compound	symmetry	functional	result
Pb5V3O12F	P63/m	r²SCAN	average electron effective mass 3.90 m₀
Bi₂NiO₆	#136	r2SCAN+U	largest sphere-integrated spin magnetic moment 1.69 μB; energy of the lowest competing magnetic order relative to the lowest altermagnetic order -15 meV per magnetic atom
NaLiCoCl₄	#5	HSE	computed direct gap Eg^dir 4.55 eV
C₈H₁₂S₂	#64	r2SCAN+rVV10	hull distance 143 meV/atom; atomization energy per atom 4.39 eV per atom; density ρ 1.44 g/cm3